First-principles data

According to HSE06 on r²SCAN+rVV10 geometries, HfO2 in space group Pca2₁ (No. 29) (+1% biaxial strain in the (001) plane of the film) (remark: not checked against measurements) has a calculated band gap of 6.13 eV.
According to RPBE at r²SCAN's lattice, Ti on Si's site next to interstitial H in β-Si3N4 (P63/m) (charge +1, C1 symmetry, local vibrational mode: the 3rd highest of 4, a bend or wag of H across its bond to N) has a harmonic wavenumber of 1186 cm-1.
At the PBEsol on HSE06 geometries level, the Mg(In)–v(In) center in cubic indium sesquioxide (charge -1, spin 1/2, on the In site with 6 O at a mean 2.18 Å and the In site with 6 O at a mean 2.19 Å, about C1 symmetry, nucleus: O with 1 Mg at 2.15 Å and 3 In at 2.17 to 2.20 Å, 2.78 Å from the atom with the most spin) shows an isotropic ¹⁷O hyperfine coupling a of -4.72 MHz, an axial ¹⁷O hyperfine coupling b (A∥ = a + 2b) of -4.20 MHz, a quadrupole coupling eQVzz/h of ¹⁷O of 1.94 MHz and a net spin on the atom (in its Voronoi cell) of 0.025 electrons.
At the PBEsol on rescaled r²SCAN geometries level, a self-supporting film (orientation (100), thickness 0.88 nm) of cobalt monosilicide (P213) (16 atomic layers, both surfaces Co/Si-terminated and cleaved 0.87 Å above the next Co/Si layer) (remark: functionals differ widely on its moments) shows a density of states at the Fermi level of 0.841 states/(eV atom).
According to r2SCAN, undoped tetragonal Hf0.5Zr0.5O2 (P42/nmc) with charge-uncompensated vacancies on 1.56% of O sites (lattice-matched to the polar phase's (111) plane under 0% biaxial strain, own minimum-energy orientation, cation disorder from a single Hf16Zr16O63 SQS) (remark: not checked against measurements) has a shortest edge of the pseudocubic cell of 5.071 Å, a middle edge of the pseudocubic cell of 5.071 Å and a longest edge of the pseudocubic cell of 5.214 Å.
At the LAK on r²SCAN geometries level, an O atom (bonded to 3 In and 1 Zn; 2.35 Å from the defect) at interstitial H (charge +1; as a hydroxyl; nearest metals In at 2.4 Å, In at 2.6 Å, In at 2.7 Å, Zn at 2.7 Å and In at 3.1 Å) in amorphous indium gallium zinc oxide with an atomic ratio of In:Ga:Zn = 4:1:1 (remark: such values missed their lab check; a learned potential made the glass) shows a quadrupole coupling C_Q of ¹⁷O of 2.40 MHz.
According to TASK on r²SCAN geometries, P63mc 4H-SiC with 0.781% substitution of Si by As (3.8×10²⁰ cm⁻³) (charge-neutral periodic doping, quasicubic site bonded to 4 carbon atoms, cell fixed to the undoped r2SCAN lattice, dopant site symmetry 3m, no spin-orbit interaction) (remark: not checked against measurements) has a calculated band gap of the undoped host of 2.955 eV.
According to rev-vdW-DF2, CCO(a) → CO(a) + C(a) on the ruthenium (0001) surface has a C-C distance in the transition state (breaking bond) of 1.76 Å, a magnitude of the transition state's imaginary frequency (rigid slab) of 399 cm-1, a net Bader charge on the adsorbate in the transition state of -0.71 e and a zero-point correction to the forward barrier of -0.06 eV.
At the transition-state theory on r²SCAN+rVV10 level, bis(cyclopentadienyl)cobalt adsorbed on methylated amorphous SiO2 with 2.8 Si-CH3/nm² and 1.4 OH/nm² (model of SiOCH) (cell footprint 1.45 nm²) (remark: not checked against measurements; one patch of a glass that a learned potential made; the slab may have a lower form) shows a Arrhenius activation energy of molecular desorption (250 °C) of 0.57 eV, a log10 of the prefactor of molecular desorption in s⁻¹ (250 °C) of 17.1, a log10 of the rate constant of molecular desorption in s⁻¹ (150 °C) of 10.3, a log10 of the rate constant of molecular desorption in s⁻¹ (250 °C) of 11.6, a log10 of the rate constant of molecular desorption in s⁻¹ (350 °C) of 12.5 and a log10 of the rate constant of molecular desorption in s⁻¹ (450 °C) of 13.1.
At the r²SCAN ΔSCF on r²SCAN+rVV10 geometries level, a Cl atom (bonded to Al) of intact adsorbed AlCl3 on adsorbate-free Rh (111) facet (coverage = 1.01/nm2) (remark: its lab check passed, but had no case like this; at best metastable, as a reacted form is lower) shows a core-level Cl 2p3/2 binding energy (from the Fermi level, calibrated to one measured line) of 198.12 eV.
According to HSE06 on r²SCAN+rVV10 geometries, planar-constrained hexagonal h-GaN with 16.7% of the cations replaced by Ca and 8.33% by Ta (relaxed lattice parameters and positions (zero stress), one Ga36Ca8Ta4N48 SQS, no configurational averaging) (remark: not checked against measurements) has a highest filled level relative to the wurtzite phase's (aligned at the anions) of 0.16 eV and a lowest empty level relative to the wurtzite phase's (aligned at the anions) of -0.05 eV.
According to RPBE//rev-vdW-DF2, Cl transfer from adsorbed SiCl3OCH(CH3)2 to the Si/Ti-terminated C54-TiSi2(131) surface (unit cell with a < b < c) to give SiCl2OCH(CH3)2* and Cl* (remark: not checked against measurements) has a reaction energy (each species adsorbed separately) of -2.27 eV.
According to r2SCAN, Cl(i) in β-gallia (C2/m) has a distance from the Cl atom to its nearest neighbour, O (charge +1) of 1.86 Å and a distance from the Cl atom to its nearest neighbour, O (charge -1) of 2.35 Å.
At the ωB97M-V//ωB97X-D3(BJ) level, the gas-phase dissociative electron attachment e⁻ + As(OEt)3 → As(OEt)2 + OEt⁻ (remark: not checked against measurements) shows a thermochemical threshold energy at 0 K of 1.71 eV.
According to r2SCAN, an O atom (bonded to 4 Zn; 2.77 Å from the defect) at interstitial H (charge -1; as H on metal; nearest metals Zn at 1.6 Å, Zn at 1.7 Å, Zn at 3.2 Å, Zn at 3.2 Å and Zn at 3.2 Å) in amorphous Ga-Zn oxide (Ga:Zn = 1:5) (remark: such values missed their lab check; a learned potential made the glass; usually not the lowest form at this charge) has a quadrupole coupling C_Q of ¹⁷O of 1.77 MHz and a field-gradient asymmetry η of 0.45.
According to ωB97X-D3(BJ), gaseous GeHBr3 (name: tribromogermane) has a zero-point energy of 0.307 eV, a lowest harmonic wavenumber of 92 cm-1 and a highest harmonic wavenumber of 2242 cm-1.
According to RPBE on rescaled r²SCAN geometries, an isolated [001] wire in vacuum, 0.55 nm in diameter, of titanium monosilicide (Pnma) (modeled as a periodic Ti4Si4 cell of 8 atoms) has a density of states at the Fermi level of 0.831 states/(eV atom).
According to ωB97M-V/SMD//B3LYP-D4, water-induced Si-C bond scission in the Si(OH)F2-CH2SiH3 cluster model of SiC or SiCO in aqueous solution (associative mechanism, in pure water, 3 extra water molecules treated explicitly) (remark: this method missed its lab check; in ωB97M-V/SMD it lies below a neighboring minimum, so is no barrier from that side) has a Gibbs energy of the first transition state relative to the separated reactants (Si-O forms, 25 °C) of 32.0 kJ/mol.
At the r²SCAN+rVV10 level, Si2H6 adsorbed on Si0.5Ge0.5(100)(2×1) at 1 ML H coverage (one H on each dimer atom) (cell footprint 1.22 nm²) (remark: one random arrangement of the alloy) shows a shortest distance from the molecule's Si to the surface's H of 2.80 Å.
At the HSE06 + transition-state theory with r²SCAN prefactors level, oxygen vacancy in low-density amorphous InGaZnO4 (5.53 g/cm³) (168-atom cell, configuration 1) (remark: a learned potential made the glass; not checked against measurements) shows a log10 of the defect's diffusivity in cm²/s (charge +2, at 100 °C) of -21.0, a log10 of the defect's diffusivity in cm²/s (charge +2, at 200 °C) of -16.9, a log10 of the defect's diffusivity in cm²/s (charge +2, at 300 °C) of -14.2 and a log10 of the defect's diffusivity in cm²/s (charge +2, at 400 °C) of -12.4.
At the rev-vdW-DF2//r²SCAN+rVV10 level, the reaction [C3H7O]* + HfCp(NMe2)3 → NMe2* + [C3H7O]Hf(C5H5)(NMe2)2 (HfCp(NMe2)3 = (cyclopentadienyl)tris(dimethylamido)hafnium) at a full inhibitor layer of isopropanol (bound by iPrOH → C3H7O* + ½ H2; 4.0 per nm²) on bare (110) face of tungsten (cell footprint 1.48 nm²) (remark: not checked against measurements; a structure isn't fully relaxed; an inhibitor lifts off the surface, over an unknown barrier; from a constrained structure, not a true saddle; the true top may be higher) shows a transition-state energy (relative to the separated reactants) of 1.85 eV and an activation barrier (from the adsorbed state) of 2.52 eV.
According to ωB97M-V//ωB97X-D3(BJ), the gas-phase dissociative ionization e⁻ + ZnEt(SiMe3) → Zn(SiMe3)⁺ + C2H5 + 2 e⁻ (remark: not checked against measurements) has a thermochemical threshold energy at 0 K of 8.58 eV.
According to r²SCAN+rVV10, MoCl5 adsorbed on hydroxylated m-ZrO2(-111), bridging OH coverage 4.5 nm⁻² (cell footprint 1.33 nm²) (remark: not checked against measurements; includes a rearrangement of the surface) has a molecular adsorption energy (negative if bound) of -3.32 eV.
At the rev-vdW-DF2 level, the reaction CH2* → CH* + H* on Mo(110) (remark: this method missed its lab check) shows an activation barrier from the adsorbed reactant of 0.17 eV.
At the TASK on r²SCAN+rVV10 geometries level, tetragonal (P4mm) BaTiO3(001) sandwiched between short-circuited Ag(001) electrodes (17 cation planes thick, ending in TiO2, fcc Ag strained to fit the film, abrupt single-domain model) (remark: the same calculation in r2SCAN+rVV10 missed its lab check; sensitive to the k-mesh; sensitive to spin; carriers spilled into the film in r2SCAN+rVV10, so barriers and fields reflect a pinned band edge, not the interface; includes any change in the interface's bonding) shows a change in the electron barrier on polarization switching (pointing away from the electrode minus toward it) of 0.07 eV.
At the PBEsol level, Cl substituting for W at the (211) twin boundary in C11b WSi2 (one solute per 0.85 nm² of boundary area) (remark: not checked against measurements) shows a Rice-Wang change in the work of separation per solute atom (negative if embrittling) (solute at its most stable site on either fracture surface) of -4.89 eV.
At the harmonic transition-state theory on optB88-vdW//rev-vdW-DF2 level, the reaction N(CH3)2* → CH3NCH2* + H* on Si-terminated tetragonal MoSi2(112) precovered with 1.6 N(CH3)2 per nm² (1.24 nm² of surface per periodic cell) (remark: the same calculation in rev-vdW-DF2 missed its lab check on clean surfaces' barriers) shows a log10 of the forward rate constant in s⁻¹ (200 °C) of 1.3, a log10 of the forward rate constant in s⁻¹ (300 °C) of 3.3, a log10 of the forward rate constant in s⁻¹ (400 °C) of 4.7 and a log10 of the backward rate constant in s⁻¹ (300 °C, per site at unit coverages) of 6.2.
According to HSE06, interstitial H in wurtzite BeO (P63mc) (charge -1) has an on-site force constant of H (softest direction) of 10.3 eV/Å², an on-site force constant of H (intermediate direction) of 15.6 eV/Å² and an on-site force constant of H (stiffest direction) of 15.6 eV/Å².
At the r²SCAN on HSE06 geometries level, the Ge(Si)–C(i) center in diamond cubic silicon (Fd-3m) (charge +1, spin 1/2, about Cs symmetry, nucleus: Si with 4 Si at 2.29 to 2.36 Å, 3.39 Å from the atom with the most spin, mean of 2 alike) (remark: sensitive to the k-mesh) shows a net spin on the atom (in its Voronoi cell) of 0.040 electrons.
According to LC-ωPBE-D3(BJ)/SMD//B3LYP-D4, the reaction in which aqueous peracetic acid oxidizes the silicon–hydrogen bond of the Si(GeH3)(SiH3)(OH)-H cluster model for SiGe (extra explicit H2O: 3, etchant: 1 mol/L, reaction type: multistep oxidation) (remark: this method missed its lab check) has a Gibbs energy barrier at 25 °C (largest rise from the reactants or any minimum reached first) of 117.0 kJ/mol and a log10 of the Eyring rate per bond in s⁻¹ (25 °C, 1 mol/L of etchant) of -7.7.
At the HSE06 level, a N3≡Ga• dangling bond near the Si3N4/GaN polar-face interfaces (interface 1: Ga-face GaN(0001)/Si3N4, depth into GaN: 0.6 Å, Fermi level: GaN VBM, reference: H2 molecule) (remark: one site in one model; not checked against measurements) shows a formation energy from the H-passivated site (charge +1) of -1.50 eV, a formation energy from the H-passivated site (charge 0) of 1.06 eV and a formation energy from the H-passivated site (charge -1) of 4.17 eV.
According to RPBE//rev-vdW-DF2, the reaction AlH(CH3)2* → Al(CH3)2* + H* on Al-terminated Al3Ta(110) (remark: this method puts whole depositions too far uphill) has a reaction energy (each species adsorbed separately) of 0.62 eV.